Simulation summary

Task: estimate the LAK on r2SCAN geometries result for GaAlAs2 (space group P-4m2) with 6.25% of the As atoms replaced by S (1.4×10²¹ cm⁻³) (long-range-ordered alloy, regularly spaced neutral dopants, constrained to the pristine r2SCAN cell, no SO coupling) (remark: not checked against measurements).
Answer: band velocity renormalization v/v_undoped at the Fermi surface (corrected for Brillouin-zone folding) 0.95, spectral weight of the unfolded band at the Fermi surface 89 %, S band character at EF 5.4 % and projected weight of the undoped band on the atom to be replaced, at the Fermi surface 2.5 %

Q: What does LAK on r2SCAN geometries give for cubic SiC (3C, F-43m) doped with 7.6×10²⁰ cm⁻³ O (1.56% of the Si sites) (periodic impurities in the neutral charge state, lattice vectors from r2SCAN before doping, defect point group C2v, SOC off) (remark: not checked against measurements)?
A: The doped-to-undoped conduction band velocity ratio at the filling level for one electron per dopant, corrected for supercell band folding is 0.94, the Bloch spectral weight of the unfolded CB where EF would lie if each dopant donated one electron is 93 %, the O character of the conduction band at the Fermi level corresponding to one electron per dopant is 1.0 % and the fraction of the conduction band on the replaced host atom prior to doping, at the filling level for one electron per dopant is 1.2 %.

Task: estimate the HSE06 on r2SCAN geometries result for ZnO (P63mc) with As on 2.78% of the Zn sites (1.2×10²¹ cm⁻³) (periodic array of neutral dopants, at the undoped r2SCAN lattice, site symmetry m, no spin-orbit coupling) (remark: not checked against measurements; another form is close in energy, and other methods may prefer it).
Answer: band velocity renormalization v/v_undoped at the Fermi surface (corrected for Brillouin-zone folding) 0.94, spectral weight of the unfolded band at the Fermi surface 90 %, As band character at EF 2.2 % and projected weight of the undoped band on the atom to be replaced, at the Fermi surface 1.3 %

Task: estimate the HSE06 on r2SCAN geometries result for heavily doped CdTe (F-43m) with 6.25% substitution of Te by P ([P] = 9.0×10²⁰ cm⁻³) (ordered neutral dopants, r2SCAN+rVV10 lattice parameters of the pristine host, spin-orbit coupling neglected) (remark: not checked against measurements).
Answer: band velocity renormalization v/v_undoped at the Fermi surface (corrected for Brillouin-zone folding) 1, spectral weight of the unfolded band at the Fermi surface 91 %, P band character at EF 7.9 % and projected weight of the undoped band on the atom to be replaced, at the Fermi surface 5.3 %

Q: What does LAK on r2SCAN geometries give for P-4m2 GaAlAs2 with 6.8×10²⁰ Be atoms/cm³ occupying 6.25% of the Ga positions (long-range-ordered alloy, regularly spaced neutral dopants, constrained to the pristine r2SCAN cell, no SO coupling) (remark: not checked against measurements)?
A: The band velocity renormalization v/v_undoped at the Fermi surface (corrected for Brillouin-zone folding) is 0.99, the spectral weight of the unfolded band at the Fermi surface is 99 %, the Be band character at EF is 0.9 % and the projected weight of the undoped band on the atom to be replaced, at the Fermi surface is 0.9 %.

Q: What does LAK on r2SCAN geometries give for wurtzite-phase CdSe (P6_3mc) with an Cl concentration of 4.9×10²⁰ cm⁻³ (2.78% of the Se sites) (ordered neutral dopants, r2SCAN+rVV10 lattice parameters of the pristine host, spin-orbit coupling neglected) (remark: not checked against measurements)?
A: The band velocity renormalization v/v_undoped at the Fermi surface (corrected for Brillouin-zone folding) is 0.98, the spectral weight of the unfolded band at the Fermi surface is 95 %, the Cl band character at EF is 1.8 % and the projected weight of the undoped band on the atom to be replaced, at the Fermi surface is 1.5 %.

Task: estimate the LAK on r2SCAN geometries result for cubic ZnS (F-43m) doped with Cl on 3.12% of the S sites (8.0×10²⁰ cm⁻³) (without spin-orbit coupling, periodic arrangement of neutral dopant atoms, undoped bulk r2SCAN cell dimensions) (remark: not checked against measurements).
Answer: band velocity renormalization v/v_undoped at the Fermi surface (corrected for Brillouin-zone folding) 0.95, spectral weight of the unfolded band at the Fermi surface 88 %, Cl band character at EF 4.2 % and projected weight of the undoped band on the atom to be replaced, at the Fermi surface 1.7 %

Task: estimate the TASK on r2SCAN geometries result for Si3Ge (P-4m2) with Tl on 2.08% of the Si sites (7.5×10²⁰ cm⁻³) (ordered alloy, periodic array of neutral dopants, site beside 2 Si and 2 Ge, at the undoped r2SCAN lattice, site symmetry mm2, no spin-orbit coupling) (remark: not checked against measurements; another form is close in energy, and other methods may prefer it; the mass is rough, as the band is strongly mixed).
Answer: band velocity renormalization v/v_undoped at the Fermi surface (corrected for Brillouin-zone folding) 0.94

Task: estimate the TASK on r2SCAN geometries result for c-BN:Ge (F-43m) with Ge_N on 3.12% of N sites, 2.7×10²¹ cm⁻³ (ordered neutral dopants, r2SCAN lattice parameters of the pristine host, site symmetry 3m, spin-orbit coupling neglected) (remark: not checked against measurements; another form is close in energy, and other methods may prefer it).
Answer: unfolded valence-band dispersion velocity relative to the undoped valence band, at the energy where one hole per dopant would be accommodated 0.85, unfolded valence-band spectral weight retained at the filling level for one hole per dopant atom 68 %, Ge-projected weight of the valence band at the energy reached by one hole per dopant 1.6 % and undoped-host share of the valence band on the replaced atom at the Fermi level for one hole per dopant 2.7 %

Task: estimate the r2SCAN result for InAlP2 (P-4m2) with Be on 6.25% of the In sites (6.8×10²⁰ cm⁻³) (ordered alloy, periodic array of neutral dopants, at the undoped r2SCAN lattice, no spin-orbit coupling) (remark: not checked against measurements).
Answer: band velocity renormalization v/v_undoped at the Fermi surface (corrected for Brillouin-zone folding) 0.99, spectral weight of the unfolded band at the Fermi surface 97 %, Be band character at EF 0.7 % and projected weight of the undoped band on the atom to be replaced, at the Fermi surface 1.1 %

Q: What does LAK on r2SCAN geometries give for cerium-doped rutile GeO$_2$ (P42/mnm), 6.25% Ge-site substitution, 2.2×10²¹ cm⁻³ (periodic array of neutral dopants, undoped r2SCAN lattice, site symmetry mmm, no SOC) (remark: not checked against measurements; another form is close in energy, and other methods may prefer it)?
A: The doped-to-undoped conduction band velocity ratio at the filling level for one electron per dopant, corrected for supercell band folding is 1.02, the Bloch spectral weight of the unfolded CB where EF would lie if each dopant donated one electron is 81 %, the Ce character of the conduction band at the Fermi level corresponding to one electron per dopant is 1.9 % and the fraction of the conduction band on the replaced host atom prior to doping, at the filling level for one electron per dopant is 3.4 %.

Q: What does TASK on r2SCAN geometries give for heavily doped GaSb (F-43m) with 1.56% substitution of Sb by Ge ([Ge] = 2.7×10²⁰ cm⁻³) (ordered neutral dopants, r2SCAN+rVV10 lattice parameters of the pristine host, spin-orbit coupling neglected) (remark: not checked against measurements)?
A: The band velocity renormalization v/v_undoped at the Fermi surface (corrected for Brillouin-zone folding) is 1, the spectral weight of the unfolded band at the Fermi surface is 99 %, the Ge band character at EF is 1.4 % and the projected weight of the undoped band on the atom to be replaced, at the Fermi surface is 1.2 %.

Q: What does TASK on r2SCAN geometries give for In2O3:B (Ia-3, 6.25% of In sites, [B] = 1.9×10²¹ cm⁻³) (ordered array of neutral impurities, 6 nearest-neighbor O, pure host's r2SCAN lattice, local symmetry 1, spin-orbit coupling neglected) (remark: not checked against measurements; another form is close in energy, and other methods may prefer it)?
A: The doped-to-undoped conduction band velocity ratio at the filling level for one electron per dopant, corrected for supercell band folding is 0.97, the Bloch spectral weight of the unfolded CB where EF would lie if each dopant donated one electron is 87 %, the B character of the conduction band at the Fermi level corresponding to one electron per dopant is 0.5 % and the fraction of the conduction band on the replaced host atom prior to doping, at the filling level for one electron per dopant is 3.3 %.

Q: What does HSE06 on r2SCAN geometries give for GaN (P63mc) with In on 2.78% of the Ga sites (1.2×10²¹ cm⁻³) (periodic array of neutral dopants, at the undoped r2SCAN lattice, no spin-orbit coupling) (remark: not checked against measurements)?
A: The doped-to-undoped conduction band velocity ratio at the filling level for one electron per dopant, corrected for supercell band folding is 0.99, the Bloch spectral weight of the unfolded CB where EF would lie if each dopant donated one electron is 98 %, the In character of the conduction band at the Fermi level corresponding to one electron per dopant is 3.0 % and the fraction of the conduction band on the replaced host atom prior to doping, at the filling level for one electron per dopant is 1.0 %.

Q: What does r2SCAN give for P63mc 4H-SiC with 0.781% substitution of Si by N (3.8×10²⁰ cm⁻³) (neutral dopant in a periodic supercell, quasi-cubic site with 4 C neighbors, undoped r2SCAN lattice parameters, Cs site symmetry, without SOC) (remark: not checked against measurements; another form is close in energy, and other methods may prefer it)?
A: The doped-to-undoped conduction band velocity ratio at the filling level for one electron per dopant, corrected for supercell band folding is 0.95, the Bloch spectral weight of the unfolded CB where EF would lie if each dopant donated one electron is 86 %, the N character of the conduction band at the Fermi level corresponding to one electron per dopant is 2.2 % and the fraction of the conduction band on the replaced host atom prior to doping, at the filling level for one electron per dopant is 0.4 %.

Q: What does TASK on r2SCAN geometries give for heavily doped ZnSe (F-43m) with 1.56% substitution of Se by I ([I] = 3.4×10²⁰ cm⁻³) (without spin-orbit coupling, periodic arrangement of neutral dopant atoms, undoped bulk r2SCAN cell dimensions) (remark: not checked against measurements)?
A: The band velocity renormalization v/v_undoped at the Fermi surface (corrected for Brillouin-zone folding) is 1, the spectral weight of the unfolded band at the Fermi surface is 98 %, the I band character at EF is 0.6 % and the projected weight of the undoped band on the atom to be replaced, at the Fermi surface is 0.8 %.

Task: estimate the HSE06 on r2SCAN+rVV10 geometries result for Ru-substituted 2H-MoSe2 (P63/mmc, 4.17% of Mo replaced, N_Ru = 6.7×10²⁰ cm⁻³) (bulk layered crystal, periodic neutral dopants, undoped r2SCAN+rVV10 lattice, site symmetry mm2, no SOC) (remark: not checked against measurements; another form is close in energy, and other methods may prefer it).
Answer: doped-to-undoped conduction band velocity ratio at the filling level for one electron per dopant, corrected for supercell band folding 0.97, Bloch spectral weight of the unfolded CB where EF would lie if each dopant donated one electron 77 %, Ru character of the conduction band at the Fermi level corresponding to one electron per dopant 2.5 % and fraction of the conduction band on the replaced host atom prior to doping, at the filling level for one electron per dopant 3.1 %

Task: estimate the HSE06 on r2SCAN geometries result for yttrium-doped R3m InGaZnO4 with a dopant concentration of 1.4×10²¹ cm⁻³ (11.1% of the gallium sites) (crystal with separate Ga and Zn layers, neutral dopants in a periodic supercell, undoped r2SCAN lattice parameters, without SOC) (remark: not checked against measurements).
Answer: doped-to-undoped conduction band velocity ratio at the filling level for one electron per dopant, corrected for supercell band folding 1, Bloch spectral weight of the unfolded CB where EF would lie if each dopant donated one electron 95 %, Y character of the conduction band at the Fermi level corresponding to one electron per dopant 1.2 % and fraction of the conduction band on the replaced host atom prior to doping, at the filling level for one electron per dopant 1.8 %

Task: estimate the HSE06 on r2SCAN geometries result for InAlP2 (P-4m2) with Si on 12.5% of the Al sites (1.4×10²¹ cm⁻³) (ordered alloy, periodic array of neutral dopants, at the undoped r2SCAN lattice, no spin-orbit coupling) (remark: not checked against measurements).
Answer: band velocity renormalization v/v_undoped at the Fermi surface (corrected for Brillouin-zone folding) 0.96, spectral weight of the unfolded band at the Fermi surface 91 %, Si band character at EF 7.5 % and projected weight of the undoped band on the atom to be replaced, at the Fermi surface 2.6 %

Q: What does TASK on r2SCAN geometries give for ZnO (space group P63mc) with 1.39% Pb occupancy of the Zn sites (5.9×10²⁰ Pb atoms per cm³) (without spin-orbit coupling, periodic arrangement of neutral dopant atoms, undoped bulk r2SCAN cell dimensions) (remark: not checked against measurements)?
A: The doped-to-undoped conduction band velocity ratio at the filling level for one electron per dopant, corrected for supercell band folding is 0.95, the Bloch spectral weight of the unfolded CB where EF would lie if each dopant donated one electron is 90 %, the Pb character of the conduction band at the Fermi level corresponding to one electron per dopant is 1.7 % and the fraction of the conduction band on the replaced host atom prior to doping, at the filling level for one electron per dopant is 0.7 %.